- clinopyroxene NaFeGe2O6: DFT-PBEsol (remark: not the ground state) net moment 0.50 μB per atom
- NbCrSi (P-62m), (10-10) surface, 22.8 Å film: DFT-r2SCAN density of states within about 0.2 eV of the Fermi level 0.440 states/eV per atom, spin polarisation near the Fermi level -43.16 %, largest spin moment on one atom 2.872 μB
- CaFeO2Cl (C2/m), neutral Ca on the Fe site (CaFe), 30-atom cell: DFT-HSE06 (remark: not the ground state; doubtful) calculated widest gap near the Fermi level 1.446 eV
- MgCd2Zn4Te7 (R3m), neutral Mg on the Zn site (MgZn) (site 4 of 4), 42-atom cell: DFT-HSE06 mean outward shift of the defect site's first shell of neighbours 0.099 Å, largest shift of a host atom 0.104 Å
- Ti2PtNiAl2(11-20) surface (P-6m2), 4.3 Å film: DFT-HSE06 (remark: doubtful: it includes the strain energy of another functional's geometry) surface energy 2.01 J/m²
- stannite Cu2HgGeS4 (I-42m), Mn atom occupying a Cu lattice site (MnCu), 1 in 8: DFT-PBEsol substitution energy 0.53 eV
- Nb3Au (Pm-3n), Ge substituting for Au, 1 in 8: r²SCAN+rVV10 substitution energy -1.08 eV
- IrO2 (iridium oxide) (P42/mnm), Pt atom occupying an Ir lattice site (PtIr), 1 in 8: PET-MAD-S 1.6 (machine-learned potential) substitution energy 1.17 eV
- RbSrCl3 (P4/mbm): DFT-PBEsol elastic constant C44 8.07 GPa, Poisson's ratio (Hill average) 0.320, longitudinal speed of sound in a polycrystal 3.566 km/s, transverse speed of sound in a polycrystal 1.834 km/s, elastic Debye temperature 190.9 K
- PbFCl-type NdSF(001) surface, 13.6 Å film: DFT-PBEsol electron affinity 5.52 eV
- ZrMoO4(110) surface (I41/amd), 5.3 Å film: DFT-HSE06 mean distance to the nearest neighbour 2.070 Å, distance between the film's outermost nuclei 3.512 Å, shortest distance between two atoms 2.016 Å
- L12 MnNi3 (Pm-3m), Mg atom occupying a Mn lattice site (MgMn), 11.1% Mg: DFT-PBEsol lattice constant a 3.512 Å, mean distance from the doped site to its 12 nearest neighbours 2.522 Å, change in volume per atom 0.657 %
- CoTi2Si2 (P4/mbm): DFT-PBEsol elastic constant C33 292.3 GPa, elastic constant C44 141.2 GPa, Poisson's ratio (Hill average) 0.225, longitudinal speed of sound in a polycrystal 8.100 km/s, transverse speed of sound in a polycrystal 4.824 km/s, elastic Debye temperature 668.9 K
- As3Se2 (R-3m): AM05 density of states within about 0.4 eV of the Fermi level 0.417 states/eV per atom
- ordered Ge0.875Si0.125 (Pm), neutral Ge vacancy (VGe) (site 2 of 7), 32-atom cell: DFT-PBEsol (remark: doubtful) net spin moment of the cell 0.466 μB, largest spin moment on one atom 0.092 μB
- ordered ZnGa1.5Al1.5 (Immm): SevenNet-0 (machine-learned potential) energy of formation 0.04 eV per atom
- OsO2Cl2 (I4/mmm), two-dimensional (2D) nanosheet, 3 layers: r²SCAN+D3(BJ) (remark: doubtful) density of states within about 0.2 eV of the Fermi level 0.579 states/eV per atom, spin polarisation near the Fermi level -44.06 %, largest spin moment on one atom 0.424 μB
- Ni3AgCu4 (Pmm2), neutral Ni on the Ag site (NiAg), 32-atom cell, from the pure elements: r²SCAN+rVV10 (remark: doubtful: it includes the strain energy of another functional's geometry) defect formation energy -0.28 eV
- FeCo3Pd2(11-20) surface (P3m1), 3.9 Å film: DFT-PBEsol surface energy 2.29 J/m²
- Ga2Si2O7 (C2/m), Pb atom occupying a Ga lattice site (PbGa), 1 in 8: TASK net spin moment of the cell 1 μB, largest spin moment on one atom 0.296 μB
- ordered Cd0.75Zn0.25S0.75Te0.25 (Cm): DFT-HSE06 calculated widest gap near the Fermi level 1.194 eV, calculated gap between filled and empty levels 1.194 eV
- WRuCu2Al6 (Amm2), neutral W on the Cu site (WCu) (14-fold site), 30-atom cell: DFT-HSE06 density of states within about 0.4 eV of the Fermi level 0.299 states/eV per atom
- V7Ir (I4/mmm), neutral Ir vacancy (Vac(Ir)), 32-atom cell: DFT-HSE06 density of states within about 0.4 eV of the Fermi level 0.816 states/eV per atom
- CaMgAuAl(001) surface (C2/m), 7.6 Å film: DFT-HSE06 work function 3.23 eV
- Pt3Ni5(11-20) surface (R3m), 4.0 Å film: MACE-MPA-0 (machine-learned potential) surface energy 2.02 J/m²
- NbWSSe3 (Pmn21), P atom occupying a S lattice site (PS), 1 in 4: r²SCAN+D3(BJ) density of states within about 0.4 eV of the Fermi level 0.405 states/eV per atom
- CdB2GeO6 (R-3), Be substituting for B, 1 in 8: LMBJ net spin moment of the cell 1 μB, largest spin moment on one atom 0.297 μB
- Zr4N (Pm-3m): DFT-r2SCAN density of states within about 0.4 eV of the Fermi level 0.804 states/eV per atom
- Bi2Ge2O7(110) surface (C2/m), 5.7 Å film: r²SCAN+D3(BJ) surface energy 0.82 J/m²
- B20 manganese monosilicide (P213): DFT-r2SCAN density of states within about 0.4 eV of the Fermi level 0.386 states/eV per atom, spin polarisation near the Fermi level -27.84 %, largest spin moment on one atom 2.253 μB [experiment: ordered moment 0.4 μB (cubic B20, for Mn, helimagnetic ordered state)]
- Ti3TaC3 (Cmcm): HSEsol calculated band gap 0.00 eV
- Pd9GaSn2 (P4/mmm): PET-MAD-S 1.6 (machine-learned potential) shear modulus (Hill average) 53.63 GPa, Young's modulus (Hill average) 143.0 GPa, elastic constant C11 192.9 GPa, elastic constant C12 117.2 GPa, elastic constant C13 117.9 GPa, elastic constant C33 194.2 GPa